DFT results

| crystal | space group | system | method | remark | electron effective mass m* [mₑ] |
|---|---|---|---|---|---|
| MgB2GeO6 | R-3 | [1-100]–[0001] shear strain: +1.5% | TPSS | doubtful | 1.07 |
| Ga5Al2Sb7 (gallium aluminum antimonide) | I-4m2 | +1.2% axial strain in the [001] direction | GGA-PBEsol | - | 0.02 |